r2SCAN gives the (10-11) surface plane of YMg2As2 (space group P-3m1) (13.1 Å thick film) a workfunction of 2.35 eV.
HSE12s predicts that the (110) surface plane of Sc2O (space group I4_1/amd) (10.8 Å thick film) has a workfunction of 3.20 eV.